Calculated properties

compound  symmetry  case  method  remark  energy of formation [eV]
NaBiTi2O6  P4mm  neutral Na vacancy, 40-atom cell, from the pure elements  WC  doubtful: it includes the strain energy of another functional's geometry  4.46
orthorhombic ordered Ga$_{0.5}$Al$_{0.5}$As$_{0.25}$Sb$_{0.75}$  Pmm2, orthorhombic  neutral Sb$_\text{As}$ center, 32-atom cell, chemical potentials of the pure elements  LDA  doubtful: it includes the strain energy of another functional's geometry  0.25